Simulation summary

Crystal, Case, Functional, Remark, Result
the aqueous cleavage of the Si-N bond of Si(NH2)2(OH)-N(SiH3)2 (a cluster model of silicon nitride) by F⁻ with NH4⁺, "3 further explicit waters, etchant at 1 mol/L, its parts already together, associative path", r2SCAN-D4/SMD//B3LYP-D4, "this method missed its lab check; probably overstates the barrier, as another protonated group would leave first; ωB97M-V's Si-N barriers are far below those from measured etch rates", Gibbs energy of activation at 25 °C taken as the largest increase from the reactants or any preceding minimum 64.5 kJ mol⁻¹; base-10 logarithm of the per-bond Eyring rate in s⁻¹ at 25 °C and a pre-associated etchant concentration of 1 mol L⁻¹ 1.5
"cleavage of the Si-C bond in SiF3-CH2F by aqueous F⁻, a cluster model for as-deposited and plasma-treated low-k dielectrics", "associative attack at 1 molar etchant, with 3 more water molecules included explicitly", r2SCAN-D4/SMD//B3LYP-D4, this method missed its lab check, "Gibbs energy of activation at 25 °C taken as the largest increase from the reactants or any preceding minimum 106.1 kJ mol⁻¹; log₁₀(k_TST/s⁻¹) per bond (25 °C, [etchant] = 1 M) -5.8"
"aqueous Al-O scission with H2O2 as the etching species (no O-O cleavage, Al(OH)2(H2O)-OAl(OH)2(H2O) cluster for Al2O3)", "3 additional explicit water molecules, 1 M etchant, pathway in which the metal first binds the incoming group", PBE0-D3(BJ)/SMD//B3LYP-D4, "this method missed its lab check; the metal has fewer neighbors than in many solids, so may react far more easily than its film; the metal may hold too few waters; ωB97M-V's barriers on metals are below measured ones; forms with a further bridge, which can be much lower, were left out", "Gibbs energy of activation at 25 °C taken as the largest increase from the reactants or any preceding minimum 50.5 kJ mol⁻¹; log₁₀(k_TST/s⁻¹) per bond (25 °C, [etchant] = 1 M) 3.9"
cleavage by aqueous H3PO4 of the Nb–N bond in a NbO(OH)2-NHNbO(OH)2 cluster modeling the oxidized surface of niobium nitride, "3 additional explicit water molecules, 1 M etchant, pathway in which the metal first binds the incoming group", ωB97M-V/C-PCM//B3LYP-D4, "this method missed its lab check; the metal has fewer neighbors than in many solids, so may react far more easily than its film; the metal may hold too few waters; ωB97M-V's barriers on metals are below measured ones; forms with a further bridge, which can be much lower, were left out", "Gibbs energy of activation at 25 °C taken as the largest increase from the reactants or any preceding minimum 29.3 kJ mol⁻¹; log₁₀(k_TST/s⁻¹) per bond (25 °C, [etchant] = 1 M) 7.7"
"the aqueous cleavage of the Si-Si bond of SiH-Si at a corner of a ten-atom cage cut from silicon and capped with H, as on a (111) face (a cluster model of silicon) by OH⁻ with N(CH3)4⁺", "3 further explicit waters, etchant at 1 mol/L, its parts already together, associative path", ωB97M-V/SMD//B3LYP-D4, this method missed its lab check, Gibbs energy of activation at 25 °C taken as the largest increase from the reactants or any preceding minimum 49.8 kJ mol⁻¹; base-10 logarithm of the per-bond Eyring rate in s⁻¹ at 25 °C and a pre-associated etchant concentration of 1 mol L⁻¹ 4.1
the aqueous cleavage of the Si-O bond of SiF2-O in the ring SiF2O(SiH2O) (a cluster model of strained SiO2) by HF with H3O⁺, "3 further explicit waters, etchant at 1 mol/L, its parts already together, an alternative to the lowest path found, associative path", PBE0-D3(BJ)/SMD//B3LYP-D4, "this method missed its lab check; rough, as a constrained structure stands in for a saddle", Gibbs energy of activation at 25 °C taken as the largest increase from the reactants or any preceding minimum 34.0 kJ mol⁻¹
"SiH(SiH3)2-H + F⁻ (aqueous Si-H cleavage, Si cluster model)", "6 extra explicit H2O, [etchant] = 1 M, direct, adduct-free alternative to the lowest pathway found", ωB97M-V/SMD//B3LYP-D4, this method missed its lab check, Gibbs energy of activation at 25 °C taken as the largest increase from the reactants or any preceding minimum 115.8 kJ mol⁻¹
Si-Si scission by HF(aq) (Si model cluster: SiH2(SiH3)-SiH3), "6 extra explicit H2O, [etchant] = 1 M, direct, adduct-free alternative to the lowest pathway found", ωB97M-V/C-PCM//B3LYP-D4, this method missed its lab check, Gibbs energy of activation at 25 °C taken as the largest increase from the reactants or any preceding minimum 120.9 kJ mol⁻¹
the aqueous cleavage of the Al-N bond of Al(NH2)2(NH3)-NHAl(NH2)2(NH3) (a cluster model of AlN) by HF with H3O⁺, "3 further explicit waters, etchant at 1 mol/L, its parts already together, a path on which the metal first binds the new group", PBE0-D3(BJ)/SMD//B3LYP-D4, "this method missed its lab check; the metal has fewer neighbors than in many solids, so may react far more easily than its film; the metal may hold too few waters; ωB97M-V's barriers on metals are below measured ones; forms with a further bridge, which can be much lower, were left out", Gibbs energy of activation at 25 °C taken as the largest increase from the reactants or any preceding minimum 70.5 kJ mol⁻¹; base-10 logarithm of the per-bond Eyring rate in s⁻¹ at 25 °C and a pre-associated etchant concentration of 1 mol L⁻¹ 0.5
the aqueous cleavage of the Si-N bond of SiF3-NHCH3 (a cluster model of SiCN) by OH⁻, "3 further explicit waters, etchant at 1 mol/L, an alternative to the lowest path found, associative path", r2SCAN-D4/SMD//B3LYP-D4, this method missed its lab check; ωB97M-V's Si-N barriers are far below those from measured etch rates, Gibbs energy of activation at 25 °C taken as the largest increase from the reactants or any preceding minimum 35.4 kJ mol⁻¹
the aqueous cleavage of the Al-O bond of Al(OH)2(H2O)-OAl(OH)2(H2O) (a cluster model of Al2O3) by HBr, "3 further explicit waters, etchant at 1 mol/L, its parts already together, direct path with no adduct", PBE0-D3(BJ)/SMD//B3LYP-D4, "this method missed its lab check; the metal has fewer neighbors than in many solids, so may react far more easily than its film; the metal may hold too few waters; ωB97M-V's barriers on metals are below measured ones; forms with a further bridge, which can be much lower, were left out", Gibbs energy of activation at 25 °C taken as the largest increase from the reactants or any preceding minimum 59.4 kJ mol⁻¹; base-10 logarithm of the per-bond Eyring rate in s⁻¹ at 25 °C and a pre-associated etchant concentration of 1 mol L⁻¹ 2.4
wet-chemical scission of the organosilicate low-k model compound Si(OSiH3)2(OH)–CH3 at its Si–C bond by F⁻ plus NH4⁺ in aqueous medium, "with 3 extra waters treated explicitly, 1 mol L⁻¹ preassembled etchant, via an associative path other than the lowest path identified", ωB97M-V/SMD//B3LYP-D4, this method missed its lab check, Gibbs energy of activation at 25 °C taken as the largest increase from the reactants or any preceding minimum 176.8 kJ mol⁻¹
Sn–O bond cleavage in Sn(OH)3-OSn(OH)3 (a cluster model of SnO2) by HF in aqueous solution, "6 additional explicit water molecules, 1 M etchant, alternative to the lowest pathway found, incoming group binds to the metal first", r2SCAN-D4/SMD//B3LYP-D4, "this method missed its lab check; the metal has fewer neighbors than in many solids, so may react far more easily than its film; the metal may hold too few waters; ωB97M-V's barriers on metals are below measured ones; forms with a further bridge, which can be much lower, were left out", Gibbs energy of activation at 25 °C taken as the largest increase from the reactants or any preceding minimum 58.7 kJ mol⁻¹
OH⁻ attack on a Si(GeH3)(OH)2-GeH3 cluster representing SiGe with Si–Ge bond rupture in aqueous medium, "associative attack at 1 molar etchant, with 2 more water molecules included explicitly", r2SCAN-D4/SMD//B3LYP-D4, this method missed its lab check; ωB97M-V's barriers for Ge and SiGe are far above those from measured etch rates, "Gibbs energy of activation at 25 °C taken as the largest increase from the reactants or any preceding minimum 55.7 kJ mol⁻¹; log₁₀(k_TST/s⁻¹) per bond (25 °C, [etchant] = 1 M) 3.0"
aqueous cleavage of the Ti-N bond of Ti(OOH)(OH)2-NHTi(OH)3 (a cluster model of titanium nitride in peroxide) by acid hydrolysis with H3O⁺, "with 3 extra water molecules treated explicitly, 1 mol L⁻¹ etchant, via hydrolysis", ωB97M-V/C-PCM//B3LYP-D4, "this method missed its lab check; the metal has fewer neighbors than in many solids, so may react far more easily than its film; the metal may hold too few waters; ωB97M-V's barriers on metals are below measured ones; forms with a further bridge, which can be much lower, were left out", "Gibbs energy of activation at 25 °C taken as the largest increase from the reactants or any preceding minimum 15.9 kJ mol⁻¹; log₁₀(k_TST/s⁻¹) per bond (25 °C, [etchant] = 1 M) 10.0"
the aqueous cleavage of the Si-F bond of Si(SiH3)3-F (a cluster model of silicon after a halogen's etch) by acid hydrolysis with H3O⁺, "6 further explicit waters, etchant at 1 mol/L, an alternative to the lowest path found, associative path", ωB97M-V/SMD//B3LYP-D4, "this method missed its lab check; rough, as a constrained structure stands in for a saddle; probably too high, as the hydronium must stay beside the bond", Gibbs energy of activation at 25 °C taken as the largest increase from the reactants or any preceding minimum 65.6 kJ mol⁻¹